Relaxed structures from a DFT study of Pt on S's site in free-standing monolayer 1T-SnS2

They can include metastable forms and reference structures, such as a clean host or a free molecule. Learned potentials proposed many of the starting structures, and made any amorphous part.

A slab (PtS71Sn36, charge +1, net moment 1 μB), relaxed in HSE06:
108
Lattice="21.9573 0 0 -10.9787 19.0156 0 0 0 19" pbc="T T F"
S 1.857 1.038 7.963
S 20.095 1.038 7.972
S 18.249 4.25 8.017
S -0.002 4.256 7.964
S 3.704 4.251 8.01
S 10.975 16.85 8.019
S 5.5 1.06 8.081
S 9.154 1.059 8.122
S 12.809 1.059 8.132
S 16.456 1.06 8.099
S 7.331 4.231 8.102
S 10.981 4.228 8.127
S 14.627 4.229 8.111
S -1.841 7.401 8.079
S 1.839 7.403 8.08
S 5.5 7.405 8.104
S 9.154 7.399 8.125
S 12.804 7.396 8.123
S 16.456 7.4 8.101
S -3.664 10.564 8.113
S 0.001 10.566 8.111
S 3.665 10.568 8.126
S 7.321 10.566 8.131
S 10.977 10.561 8.125
S 14.633 10.562 8.118
S -5.491 13.731 8.114
S -1.828 13.734 8.119
S 1.834 13.735 8.131
S 5.491 13.733 8.136
S 9.145 13.722 8.114
S 12.807 13.721 8.103
S -7.319 16.891 8.082
S -3.658 16.902 8.111
S 0.004 16.905 8.129
S 3.661 16.903 8.131
S 7.315 16.891 8.1
Sn 1.887 3.201 9.332
Sn 20.069 3.203 9.336
Sn 10.979 18.95 9.336
Sn 5.512 3.168 9.528
Sn 16.444 3.169 9.541
Sn -3.671 6.36 9.53
Sn -0.001 6.352 9.503
Sn 3.67 6.359 9.527
Sn -9.137 15.826 9.531
Sn 9.137 15.827 9.543
Sn -7.308 19.009 9.506
Sn 7.308 19.01 9.522
Sn 9.155 3.169 9.571
Sn 12.803 3.17 9.579
Sn 7.325 6.342 9.562
Sn 10.979 6.34 9.579
Sn 14.632 6.343 9.565
Sn -5.492 9.513 9.564
Sn -1.83 9.516 9.555
Sn 1.828 9.515 9.56
Sn 5.492 9.513 9.576
Sn 9.15 9.508 9.581
Sn 12.808 9.508 9.575
Sn -7.316 12.672 9.565
Sn -3.658 12.678 9.567
Sn 0 12.68 9.573
Sn 3.657 12.678 9.586
Sn 7.316 12.673 9.584
Sn 10.979 12.67 9.567
Sn -5.482 15.843 9.558
Sn -1.827 15.845 9.572
Sn 1.828 15.845 9.584
Sn 5.482 15.844 9.58
Sn -3.653 19.011 9.559
Sn 0 19.014 9.58
Sn 3.653 19.012 9.578
Pt 0.001 2.112 10.819
S 3.593 2.117 10.923
S 18.367 2.121 10.933
S -1.8 5.224 10.922
S 1.8 5.221 10.919
S -9.185 18.015 10.924
S 9.19 18.017 10.933
S 7.297 2.112 11.007
S 10.976 2.113 11.031
S 14.658 2.116 11.023
S 5.463 5.267 10.982
S 9.14 5.279 11.022
S 12.817 5.281 11.026
S 16.494 5.271 10.989
S -3.65 8.436 11.004
S -0.002 8.427 10.99
S 3.647 8.431 11.009
S 7.312 8.444 11.025
S 14.647 8.448 11.019
S 10.981 8.452 11.031
S -5.488 11.621 11.019
S -1.831 11.614 11.016
S 1.824 11.613 11.025
S 5.487 11.619 11.037
S 9.153 11.628 11.029
S 12.811 11.63 11.02
S -7.327 14.806 11.006
S -3.664 14.792 11.017
S -0.004 14.788 11.028
S 3.661 14.793 11.037
S 7.331 14.807 11.026
S 10.983 14.819 10.991
S -5.51 17.97 10.992
S -1.838 17.96 11.022
S 1.832 17.961 11.034
S 5.511 17.973 11.012

A slab (PtS71Sn36), relaxed in HSE06:
108
Lattice="21.9573 0 0 -10.9787 19.0156 0 0 0 19" pbc="T T F"
S 1.857 1.04 8
S 20.1 1.041 8.002
S -0.002 4.258 8
S 5.497 1.057 8.076
S 9.15 1.057 8.086
S 12.807 1.057 8.086
S 16.461 1.057 8.077
S 3.658 4.225 8.069
S 7.317 4.226 8.087
S 10.979 4.226 8.089
S 14.64 4.226 8.086
S 18.3 4.224 8.071
S -1.834 7.401 8.076
S 1.834 7.401 8.076
S 5.489 7.393 8.086
S 9.149 7.395 8.089
S 12.809 7.395 8.088
S 16.469 7.393 8.086
S -3.661 10.565 8.085
S 0 10.567 8.082
S 3.661 10.565 8.086
S 7.319 10.564 8.089
S 10.979 10.565 8.088
S 14.638 10.564 8.088
S -5.489 13.733 8.086
S -1.83 13.733 8.084
S 1.83 13.733 8.084
S 5.49 13.732 8.086
S 9.15 13.736 8.086
S 12.807 13.736 8.086
S -7.316 16.897 8.076
S -3.657 16.902 8.082
S 0 16.903 8.085
S 3.658 16.902 8.082
S 7.316 16.896 8.077
S 10.979 16.907 8.071
Sn 0 0.024 9.457
Sn 3.654 0.003 9.513
Sn 7.318 -0.001 9.533
Sn 10.979 0 9.536
Sn 14.639 -0.001 9.533
Sn 18.303 0.003 9.514
Sn -1.81 3.158 9.457
Sn 1.81 3.159 9.451
Sn 5.487 3.165 9.531
Sn 9.148 3.168 9.538
Sn 12.809 3.168 9.538
Sn 16.47 3.166 9.531
Sn -3.655 6.338 9.531
Sn 0.001 6.333 9.513
Sn 3.656 6.339 9.532
Sn 7.317 6.337 9.537
Sn 10.979 6.339 9.538
Sn 14.64 6.338 9.537
Sn -5.488 9.508 9.537
Sn -1.828 9.507 9.532
Sn 1.828 9.508 9.532
Sn 5.488 9.508 9.538
Sn 9.149 9.508 9.538
Sn 12.809 9.508 9.537
Sn -7.319 12.679 9.537
Sn -3.659 12.677 9.535
Sn 0 12.677 9.533
Sn 3.659 12.677 9.536
Sn 7.319 12.679 9.538
Sn 10.979 12.68 9.537
Sn -5.489 15.848 9.532
Sn -1.83 15.846 9.534
Sn 1.83 15.846 9.534
Sn 5.489 15.848 9.533
Sn -9.147 15.851 9.531
Sn 9.147 15.851 9.532
Pt 0.003 2.115 11
S 3.641 2.109 10.96
S 7.316 2.113 10.985
S 10.979 2.113 10.988
S 14.642 2.113 10.985
S 18.315 2.109 10.962
S -1.817 5.27 10.961
S 1.817 5.268 10.96
S 5.482 5.278 10.981
S 9.147 5.282 10.987
S 12.81 5.282 10.987
S 16.475 5.278 10.981
S -3.658 8.449 10.984
S 0 8.445 10.975
S 3.657 8.449 10.985
S 7.318 8.45 10.987
S 10.979 8.452 10.988
S 14.64 8.451 10.987
S -5.489 11.621 10.987
S -1.829 11.62 10.984
S 1.829 11.62 10.984
S 5.489 11.621 10.988
S 9.149 11.623 10.987
S 12.808 11.623 10.986
S -7.32 14.793 10.984
S -3.66 14.791 10.984
S 0 14.79 10.984
S 3.66 14.791 10.985
S 7.32 14.793 10.985
S 10.979 14.798 10.981
S -9.153 17.977 10.962
S -5.495 17.962 10.975
S -1.83 17.959 10.985
S 1.831 17.959 10.985
S 5.495 17.963 10.976
S 9.154 17.976 10.962

A slab (PtS71Sn36), relaxed in HSE06:
108
Lattice="21.9573 0 0 -10.9787 19.0156 0 0 0 19" pbc="T T F"
S 1.903 0.797 7.702
S -0.19 4.418 7.703
S 3.813 4.314 7.908
S 5.524 1.048 8.192
S -1.874 7.437 8.177
S 1.839 7.428 8.193
S -3.666 10.576 8.243
S -5.482 13.722 8.242
S -7.305 16.843 8.175
S 9.167 1.055 8.324
S 20.126 1.056 8.312
Sn 1.746 3.121 8.279
S 7.299 4.205 8.284
S 10.974 4.21 8.343
S 5.461 7.388 8.283
S 9.128 7.383 8.308
S 12.788 7.376 8.309
S 16.444 7.379 8.266
S 0.011 10.593 8.262
S 3.667 10.58 8.324
S 7.303 10.568 8.342
S 10.953 10.556 8.308
S 14.619 10.553 8.264
S -1.808 13.746 8.283
S 12.783 13.72 8.265
S 1.86 13.756 8.342
S -3.628 16.898 8.261
S 0.035 16.918 8.342
S 12.835 1.058 8.382
S 16.5 1.064 8.403
S 14.662 4.206 8.357
S 18.381 4.168 8.363
S 5.504 13.756 8.38
S 9.144 13.764 8.355
S 3.693 16.922 8.396
S 7.341 16.927 8.402
S 10.97 17.005 8.362
Sn -0.038 6.34 9.536
Sn -7.337 18.982 9.534
Sn 5.405 3.114 9.65
Sn 3.57 6.293 9.649
Sn 7.278 6.315 9.718
Sn 18.294 6.332 9.686
Sn -1.836 9.516 9.684
Sn 1.814 9.519 9.725
Sn 12.795 9.5 9.737
Sn 16.464 9.507 9.701
Sn -3.659 12.678 9.706
Sn 0.006 12.686 9.747
Sn 14.635 12.674 9.7
Sn -5.485 15.837 9.682
Sn -1.819 15.847 9.747
Sn 12.801 15.847 9.685
Sn -3.658 18.996 9.724
Sn 10.992 0.003 9.807
Sn 18.364 0.039 9.841
Sn 0.074 0.189 9.839
Sn -1.629 3.139 9.839
Sn 9.12 3.158 9.772
Sn 12.823 3.171 9.812
Sn 16.539 3.181 9.824
Sn 10.957 6.327 9.766
Sn 14.634 6.331 9.759
Sn 5.465 9.489 9.771
Sn 9.129 9.495 9.765
Sn 3.669 12.687 9.806
Sn 7.328 12.689 9.81
Sn 10.97 12.678 9.757
Sn 1.851 15.859 9.815
Sn 9.194 15.902 9.823
Sn 14.674 0.016 9.855
Sn 5.521 15.87 9.854
Pt 0.923 2.645 10.618
S 3.341 2.064 10.89
S 1.628 5.029 10.89
S 5.337 5.194 11.091
S -1.796 5.383 11.106
S -0.01 8.409 11.091
S -3.66 8.461 11.133
S -5.492 11.62 11.15
S -7.311 14.785 11.131
S -9.044 17.937 11.105
S -5.531 17.972 11.09
S 7.211 2.099 11.164
S 10.949 2.119 11.246
S 9.082 5.271 11.205
S 12.792 5.294 11.231
S 16.488 5.319 11.214
S 3.594 8.364 11.164
S 7.276 8.4 11.204
S 10.96 8.441 11.206
S 14.638 8.459 11.178
S -1.837 11.612 11.161
S 1.817 11.606 11.21
S 5.48 11.592 11.244
S 9.151 11.601 11.229
S 12.815 11.617 11.177
S -3.671 14.789 11.16
S -0.008 14.786 11.219
S 11.02 14.789 11.212
S -1.849 17.955 11.21
S 14.669 2.14 11.278
S 18.414 2.15 11.28
S 3.668 14.79 11.274
S 7.358 14.803 11.276
S 1.834 17.967 11.275
S 5.533 17.984 11.298
S 9.239 18.041 11.28

A slab (PtS71Sn36, charge -1, net moment 1 μB), relaxed in r2SCAN+rVV10:
108
Lattice="21.931 0 0 -10.9655 18.9928 0 0 0 19" pbc="T T F"
S 2.095 1.139 7.697
S 19.834 1.142 7.695
S 10.959 16.721 7.885
S 5.544 1.071 8.168
S 9.154 1.056 8.235
S 12.778 1.053 8.235
S 16.387 1.075 8.168
S -7.275 16.877 8.179
S -3.639 16.87 8.25
S 7.282 16.875 8.178
Sn -0.002 0.108 8.282
S 0 4.226 8.283
S 3.568 4.191 8.335
S 18.355 4.193 8.334
S 7.316 4.262 8.252
S 10.962 4.256 8.255
S 14.62 4.262 8.252
S 5.455 7.374 8.338
S 9.132 7.409 8.298
S 12.797 7.413 8.298
S 16.475 7.371 8.337
S 7.294 10.576 8.326
S 10.969 10.591 8.297
S 14.627 10.577 8.325
S -5.472 13.7 8.306
S -1.822 13.676 8.324
S 1.823 13.68 8.325
S 5.471 13.695 8.307
S 9.128 13.742 8.272
S 12.8 13.738 8.271
S 0.004 16.871 8.271
S 3.634 16.87 8.251
S -1.818 7.354 8.375
S 1.817 7.351 8.376
S -3.64 10.537 8.358
S -0.003 10.522 8.372
S 3.645 10.537 8.359
Sn 18.248 0.033 9.548
Sn 3.683 0.031 9.552
Sn 7.324 0.005 9.692
Sn 10.966 0.003 9.715
Sn 14.609 0.005 9.692
Sn 5.484 3.177 9.686
Sn 9.141 3.174 9.71
Sn 12.79 3.175 9.71
Sn 16.447 3.179 9.685
Sn 10.965 6.352 9.746
Sn 10.966 12.716 9.73
Sn -5.468 15.838 9.726
Sn 5.469 15.837 9.727
Sn -9.136 15.932 9.661
Sn 9.136 15.93 9.658
Sn -1.705 3.005 9.816
Sn 1.707 3.005 9.818
Sn -0.001 6.256 9.828
Sn 3.631 6.267 9.817
Sn 7.308 6.343 9.763
Sn 14.623 6.344 9.762
Sn 18.299 6.269 9.816
Sn -1.825 9.459 9.845
Sn 1.824 9.459 9.846
Sn 5.479 9.485 9.81
Sn 9.14 9.526 9.772
Sn 12.79 9.527 9.772
Sn 16.451 9.487 9.808
Sn 0 12.64 9.812
Sn -7.317 12.697 9.773
Sn -3.653 12.652 9.803
Sn 3.652 12.651 9.804
Sn 7.316 12.695 9.775
Sn -1.823 15.82 9.751
Sn 1.824 15.82 9.752
Pt 0.001 1.057 10.614
S -9.248 18.256 10.933
S 9.253 18.254 10.923
S 3.722 2.041 11.121
S 18.208 2.042 11.117
S 10.96 14.925 11.127
S -5.511 17.974 11.117
S 5.514 17.979 11.117
S 7.324 2.102 11.158
S 10.964 2.11 11.176
S 14.614 2.102 11.157
S 5.504 5.249 11.229
S 16.427 5.247 11.229
S 9.144 5.278 11.202
S 12.787 5.282 11.203
S 10.97 8.454 11.233
S 9.159 11.68 11.23
S 12.773 11.675 11.229
S -3.665 14.784 11.229
S 0.004 14.773 11.239
S 3.659 14.784 11.23
S -7.343 14.864 11.188
S 7.352 14.865 11.188
S -1.83 17.958 11.186
S 1.832 17.955 11.186
S -1.803 5.16 11.281
S 1.801 5.158 11.282
S -3.658 8.394 11.289
S -0.003 8.383 11.305
S 3.663 8.393 11.29
S 7.323 8.441 11.253
S 14.6 8.443 11.252
S -5.501 11.639 11.261
S -1.832 11.602 11.285
S 1.831 11.606 11.287
S 5.5 11.633 11.263

A slab (PtS71Sn36, charge -1, net moment 1 μB), relaxed in r2SCAN+rVV10:
108
Lattice="21.931 0 0 -10.9655 18.9928 0 0 0 19" pbc="T T F"
S 1.862 1.039 7.998
S 20.074 1.033 7.99
S 18.27 4.223 8.049
S 0.007 4.257 7.99
S 5.489 1.047 8.069
S 12.792 1.043 8.069
S 9.138 1.054 8.073
S 16.442 1.053 8.062
S 3.646 4.221 8.061
S 7.316 4.225 8.069
S 10.953 4.226 8.066
S 14.631 4.226 8.062
S -1.83 7.393 8.059
S 1.833 7.381 8.062
S 5.481 7.383 8.071
S 9.137 7.374 8.066
S 12.792 7.387 8.064
S 16.449 7.374 8.061
S -3.645 10.559 8.067
S -0.009 10.559 8.067
S 3.667 10.557 8.071
S 7.299 10.56 8.07
S 10.976 10.561 8.067
S 14.609 10.56 8.066
S -5.483 13.718 8.073
S -1.828 13.707 8.069
S 1.828 13.718 8.072
S 5.484 13.706 8.073
S 9.139 13.722 8.075
S 12.791 13.711 8.071
S -7.301 16.882 8.07
S -3.664 16.888 8.07
S 0.01 16.889 8.071
S 3.645 16.887 8.07
S 7.317 16.88 8.066
S 10.96 16.887 8.061
Sn 0.002 0.016 9.461
Sn 3.654 0.002 9.528
Sn 7.312 -0.002 9.54
Sn 10.966 0 9.539
Sn 14.621 -0.001 9.537
Sn 18.281 0.003 9.519
Sn -1.812 3.159 9.456
Sn 1.811 3.157 9.468
Sn 5.483 3.163 9.537
Sn 9.138 3.165 9.538
Sn 12.793 3.165 9.534
Sn 16.448 3.164 9.527
Sn -3.654 6.333 9.526
Sn 0.001 6.326 9.517
Sn 3.652 6.333 9.535
Sn 7.31 6.33 9.536
Sn 10.965 6.331 9.532
Sn 14.621 6.331 9.529
Sn -5.483 9.497 9.532
Sn -1.826 9.497 9.533
Sn 1.826 9.498 9.536
Sn 5.483 9.497 9.538
Sn 9.138 9.496 9.535
Sn 12.792 9.496 9.532
Sn -7.309 12.662 9.538
Sn -3.654 12.662 9.537
Sn 0 12.663 9.537
Sn 3.655 12.662 9.54
Sn 7.31 12.663 9.541
Sn 10.965 12.663 9.539
Sn -9.134 15.828 9.54
Sn -5.48 15.828 9.54
Sn -1.826 15.828 9.538
Sn 1.827 15.828 9.539
Sn 5.48 15.829 9.54
Sn 9.134 15.831 9.54
Pt -0.003 2.107 10.987
S 3.636 2.101 10.992
S 7.315 2.108 11.007
S 10.957 2.105 11.007
S 14.633 2.106 11.002
S 18.286 2.108 10.979
S -1.821 5.27 10.977
S 1.817 5.265 10.984
S 5.477 5.281 11.002
S 9.138 5.276 11.002
S 12.795 5.288 11
S 16.453 5.274 10.992
S -3.645 8.433 11
S -0.01 8.43 10.995
S 3.663 8.434 11.006
S 7.299 8.435 11.005
S 10.977 8.434 11.002
S 14.611 8.434 10.999
S -5.481 11.617 11.006
S -1.827 11.605 11.003
S 1.826 11.617 11.007
S 5.483 11.605 11.008
S 9.138 11.619 11.007
S 12.793 11.607 11.003
S -7.304 14.769 11.008
S -3.664 14.766 11.007
S 0.01 14.766 11.007
S 3.644 14.767 11.009
S 7.32 14.768 11.01
S 10.959 14.777 11.005
S -5.485 17.939 11.001
S -1.826 17.949 11.008
S 1.829 17.939 11.005
S -9.14 17.962 10.992
S 5.487 17.953 10.999
S 9.144 17.957 10.987

A slab (PtS71Sn36, charge -1, net moment 1 μB), relaxed in r2SCAN+rVV10:
108
Lattice="21.931 0 0 -10.9655 18.9928 0 0 0 19" pbc="T T F"
S 1.894 0.783 7.705
S -0.205 4.411 7.696
S 3.794 4.306 7.887
S 5.508 1.028 8.186
S -1.87 7.433 8.166
S 1.822 7.415 8.178
S 16.415 7.37 8.247
S -3.657 10.569 8.233
S 0.004 10.578 8.249
S -5.472 13.708 8.24
S -7.289 16.825 8.178
S 9.16 1.056 8.308
S 20.103 1.056 8.286
Sn 1.735 3.115 8.289
S 7.299 4.205 8.272
S 10.949 4.202 8.322
S 14.65 4.207 8.332
S 18.344 4.167 8.331
S 5.461 7.383 8.27
S 9.107 7.366 8.293
S 12.776 7.372 8.293
S 10.947 10.549 8.295
S 14.592 10.541 8.253
S 3.671 10.574 8.303
S 7.285 10.555 8.322
S -1.814 13.723 8.272
S 1.86 13.743 8.322
S 12.765 13.698 8.257
S 9.14 13.751 8.338
S -3.634 16.876 8.257
S 0.04 16.9 8.325
S 10.953 16.974 8.341
S 12.815 1.051 8.356
S 16.485 1.065 8.373
S 5.494 13.736 8.356
S 3.683 16.902 8.369
S 7.34 16.912 8.376
Sn -0.038 6.342 9.55
Sn -7.32 18.955 9.563
Sn 5.398 3.113 9.664
Sn 3.569 6.283 9.659
Sn 7.267 6.307 9.728
Sn 18.267 6.328 9.682
Sn -1.835 9.507 9.69
Sn 1.816 9.506 9.724
Sn 12.778 9.489 9.742
Sn 16.442 9.497 9.707
Sn -3.653 12.663 9.717
Sn 14.618 12.658 9.713
Sn -5.476 15.816 9.701
Sn 12.788 15.824 9.696
Sn -3.653 18.977 9.733
Sn 10.979 0.005 9.803
Sn 14.658 0.019 9.843
Sn 18.343 0.04 9.83
Sn 0.081 0.186 9.821
Sn -1.625 3.143 9.815
Sn 9.108 3.156 9.773
Sn 12.806 3.17 9.804
Sn 16.518 3.179 9.813
Sn 10.942 6.321 9.767
Sn 14.614 6.325 9.757
Sn 5.46 9.477 9.77
Sn 9.117 9.483 9.768
Sn 0.008 12.671 9.75
Sn 3.667 12.672 9.8
Sn 7.321 12.673 9.806
Sn 10.958 12.661 9.764
Sn -1.815 15.83 9.754
Sn 1.85 15.841 9.81
Sn 5.517 15.852 9.843
Sn 9.184 15.882 9.82
Pt 0.913 2.637 10.619
S 3.328 2.052 10.938
S 1.612 5.02 10.926
S 5.354 5.208 11.128
S -1.8 5.37 11.116
S -0.016 8.399 11.115
S -9.042 17.918 11.129
S -5.523 17.946 11.127
S 7.22 2.098 11.192
S 9.072 5.262 11.226
S 12.786 5.295 11.246
S 16.465 5.312 11.225
S 3.6 8.365 11.186
S 7.261 8.39 11.226
S 10.959 8.435 11.228
S 14.616 8.445 11.198
S -3.648 8.454 11.154
S -5.478 11.608 11.177
S -1.836 11.596 11.185
S 1.825 11.599 11.226
S 12.796 11.6 11.203
S -7.292 14.765 11.165
S -3.668 14.765 11.191
S 0.006 14.771 11.239
S 11.002 14.768 11.234
S -1.836 17.942 11.232
S 10.934 2.114 11.26
S 14.663 2.14 11.286
S 18.392 2.151 11.28
S 5.471 11.58 11.258
S 9.147 11.596 11.25
S 3.662 14.771 11.283
S 7.357 14.791 11.289
S 1.833 17.946 11.284
S 5.533 17.97 11.304
S 9.228 18.022 11.285

A slab (PtS71Sn36, charge -2), relaxed in r2SCAN+rVV10:
108
Lattice="21.931 0 0 -10.9655 18.9928 0 0 0 19" pbc="T T F"
S 2.088 1.146 7.702
S 19.834 1.163 7.693
S 10.93 16.737 7.867
S 12.779 1.05 8.227
S 5.54 1.067 8.169
S 9.153 1.061 8.229
S 16.386 1.081 8.162
S 7.324 4.275 8.25
S 10.953 4.269 8.25
S 14.626 4.275 8.247
S -7.255 16.898 8.18
S -3.651 16.878 8.246
S 3.63 16.878 8.248
S 7.29 16.89 8.173
Sn -0.011 0.111 8.29
S -0.002 4.234 8.28
S 3.558 4.202 8.332
S 18.346 4.207 8.327
S 5.455 7.378 8.34
S 9.129 7.403 8.299
S 12.796 7.42 8.3
S 16.473 7.367 8.335
S 7.28 10.585 8.329
S 10.977 10.604 8.303
S 14.614 10.589 8.327
S -5.475 13.704 8.305
S -1.824 13.666 8.318
S 1.824 13.682 8.323
S 5.47 13.684 8.306
S 9.127 13.74 8.276
S 12.796 13.718 8.273
S 0.015 16.881 8.263
S 1.816 7.347 8.374
S -1.818 7.359 8.373
S -3.632 10.546 8.356
S -0.01 10.528 8.37
S 3.652 10.544 8.36
Sn 18.247 0.04 9.543
Sn 3.683 0.035 9.562
Sn 7.323 0.009 9.69
Sn 10.966 0.006 9.707
Sn 14.609 0.009 9.688
Sn 5.485 3.181 9.686
Sn 9.141 3.179 9.707
Sn 12.789 3.18 9.705
Sn 16.444 3.187 9.68
Sn 10.963 6.358 9.748
Sn 10.964 12.722 9.741
Sn -5.474 15.843 9.727
Sn -1.825 15.824 9.746
Sn 1.825 15.823 9.748
Sn 5.473 15.84 9.727
Sn -9.141 15.935 9.671
Sn 9.139 15.931 9.658
Sn -1.704 3.007 9.811
Sn 1.709 3.009 9.815
Sn -0.002 6.26 9.827
Sn 3.632 6.27 9.817
Sn 7.308 6.348 9.766
Sn 18.295 6.274 9.813
Sn 14.62 6.351 9.763
Sn -1.827 9.464 9.844
Sn 1.824 9.463 9.847
Sn 5.48 9.489 9.814
Sn 9.139 9.531 9.78
Sn 12.787 9.533 9.779
Sn 16.447 9.494 9.81
Sn -0.002 12.644 9.81
Sn -7.321 12.703 9.777
Sn -3.656 12.657 9.801
Sn 3.653 12.655 9.805
Sn 7.316 12.698 9.78
Pt 0.004 1.067 10.619
S 9.256 18.275 10.917
S -9.241 18.299 10.962
S 3.72 2.05 11.124
S 18.207 2.053 11.11
S 10.932 14.905 11.146
S -5.506 17.98 11.123
S 5.515 17.996 11.116
S 7.338 2.1 11.16
S 10.96 2.108 11.172
S 14.62 2.099 11.156
S 5.506 5.26 11.233
S 9.144 5.28 11.205
S 12.787 5.291 11.204
S 16.426 5.251 11.229
S 10.98 8.447 11.243
S 9.159 11.696 11.241
S 12.774 11.677 11.238
S -3.674 14.783 11.229
S 0.013 14.773 11.238
S 3.648 14.783 11.231
S -7.323 14.852 11.2
S 7.357 14.864 11.192
S -1.826 17.974 11.183
S 1.832 17.959 11.181
S -1.805 5.165 11.277
S 1.797 5.161 11.282
S -3.648 8.391 11.292
S -0.012 8.382 11.307
S 3.668 8.391 11.294
S 7.311 8.435 11.262
S 14.591 8.439 11.258
S -1.834 11.606 11.285
S 1.83 11.62 11.289
S 5.496 11.635 11.268
S -5.502 11.654 11.265

A slab (PtS71Sn36, charge +2), relaxed in HSE06:
108
Lattice="21.9573 0 0 -10.9787 19.0156 0 0 0 19" pbc="T T F"
S 19.97 1.035 7.674
S 2.148 1.131 7.826
S 10.99 16.687 7.912
S 18.115 4.296 7.998
S 14.438 4.309 8.113
S 0.129 4.164 8.202
S -1.808 7.44 8.229
S 16.412 7.443 8.218
S 9.119 13.687 8.243
S 12.82 13.717 8.23
S -7.285 16.89 8.242
Sn 0.108 0.039 8.321
S 5.561 1.08 8.301
S 10.901 4.231 8.32
S 9.078 7.392 8.344
S 12.732 7.433 8.261
S 10.938 10.55 8.278
S -3.656 10.595 8.301
S 14.616 10.587 8.28
S -5.47 13.746 8.313
S -3.615 16.908 8.344
S 7.317 16.92 8.294
S 9.18 1.059 8.368
S 12.86 1.056 8.376
S 16.646 1.125 8.434
S 7.26 4.23 8.379
S 5.412 7.341 8.424
S 1.826 7.353 8.394
S 7.265 10.54 8.36
S 0.032 10.583 8.363
S 3.643 10.55 8.409
S -1.794 13.751 8.367
S 1.862 13.762 8.413
S 5.477 13.752 8.386
S 0.05 16.917 8.401
S 3.711 16.958 8.424
S 3.495 4.113 8.522
Sn -1.913 3.32 9.068
Sn 16.204 3.339 9.437
Sn 3.725 0.008 9.636
Sn -3.68 6.455 9.612
Sn 9.166 15.778 9.623
Sn -9.126 15.854 9.615
Sn 14.564 6.419 9.666
Sn -1.829 9.535 9.748
Sn 12.776 9.533 9.731
Sn -5.511 9.564 9.724
Sn -7.321 12.7 9.736
Sn 10.984 12.657 9.686
Sn 10.989 0.006 9.839
Sn 5.451 3.164 9.833
Sn 9.099 3.173 9.813
Sn 12.709 3.187 9.755
Sn -0.022 6.337 9.767
Sn 7.266 6.331 9.844
Sn 10.918 6.359 9.76
Sn 9.112 9.506 9.782
Sn -3.647 12.693 9.784
Sn 0.012 12.687 9.839
Sn 7.295 12.65 9.79
Sn -5.454 15.842 9.767
Sn -1.808 15.85 9.829
Sn 5.505 15.853 9.85
Sn -3.636 19.012 9.804
Sn 7.499 18.959 9.759
Sn 14.663 0.02 9.888
Sn 3.589 6.244 9.902
Sn 1.814 9.493 9.852
Sn 5.446 9.466 9.852
Sn 3.657 12.671 9.862
Sn 1.848 15.859 9.877
Sn 1.658 2.89 10.056
Pt -0.106 0.647 10.812
S -1.943 5.206 10.932
S 19.831 1.87 11.005
S 16.49 5.224 11.02
S -9.269 18.198 10.956
S 11.017 14.85 11.067
S 9.32 17.873 11.12
S 14.705 2.229 11.154
S 12.819 5.308 11.16
S -0.065 8.423 11.238
S -3.705 8.452 11.156
S 10.971 8.469 11.208
S 14.629 8.453 11.167
S -5.518 11.645 11.206
S -1.848 11.61 11.244
S 12.795 11.646 11.175
S 9.169 11.659 11.2
S 7.396 14.833 11.206
S -7.371 14.857 11.165
S -5.525 17.947 11.188
S 3.71 1.974 11.267
S 7.31 2.095 11.267
S 10.981 2.135 11.264
S 1.652 5.163 11.306
S 5.456 5.244 11.326
S 9.139 5.287 11.257
S 3.601 8.401 11.314
S 7.306 8.456 11.28
S 1.819 11.619 11.303
S 5.492 11.62 11.287
S -3.665 14.788 11.251
S 0.008 14.799 11.301
S 3.698 14.825 11.314
S -1.822 17.962 11.279
S 1.865 17.998 11.318
S 5.628 18.066 11.257
